DFT results

DFT-r2SCAN gives MoNiP [P-62m] a formation enthalpy of -0.58 eV per atom. DFT-r2SCAN predicts that BiO$_{2}$ (bismuth tetroxide) [P2/c, monoclinic] has a formation enthalpy of -1.07 eV per atom. r2SCAN+rVV10 gives SbS [P2$_{1}$/c, monoclinic] a formation enthalpy of -0.22 eV per atom. DFT-r2SCAN predicts that CrZr30TiO15N33 [P1] has a formation enthalpy of -2.29 eV per atom. DFT-r2SCAN predicts that Hf3N2 [Immm] has a formation enthalpy of -1.54 eV per atom. DFT-r2SCAN predicts that cubic zirconium pyrovanadate [Pa-3, cubic] has a formation enthalpy of -2.89 eV per atom. DFT-r2SCAN gives Cs2B12H12 [Fm-3] a formation enthalpy of -0.43 eV per atom. DFT-r2SCAN gives cubic GaV$_{4}$Se$_{8}$ a formation enthalpy of -0.92 eV per atom. r2SCAN+rVV10 predicts that Nb3TeI7 [P3m1] has a formation enthalpy of -0.68 eV per atom. DFT-r2SCAN predicts that BaAu$_{2}$O$_{4}$ [Pnma, orthorhombic] has a formation enthalpy of -1.08 eV per atom. DFT-r2SCAN gives Ti2Ge3Si [Pmma] a formation enthalpy of -0.43 eV per atom. DFT-PBEsol gives Ti$_{2}$WPb [P4/nmm, tetragonal] a formation enthalpy of 0.04 eV per atom. DFT-r2SCAN predicts that MnP-type palladium monogermanide has a formation enthalpy of -0.42 eV per atom. DFT-r2SCAN predicts that K5Pt2H2S4O12Cl4F [Cm] has a formation enthalpy of -1.50 eV per atom. r2SCAN+U gives CuNiO$_{2}$ [C2/m, monoclinic] a formation enthalpy of -1.01 eV per atom. DFT-r2SCAN gives Sc2Hf3ZrC3N3 [Pmma] a formation enthalpy of -1.60 eV per atom.